DFT results

MgNi3Al9 (#12) | r2SCAN (remark: metallic, and in good metals electrons carry most of the heat) | bulk over shear modulus: 1.76 | longitudinal sound speed: 7.27 km/s | transverse sound speed: 4.13 km/s | mean sound speed: 4.59 km/s | Debye temperature: 560 K | minimum lattice thermal conductivity: 1.5 W/(m K)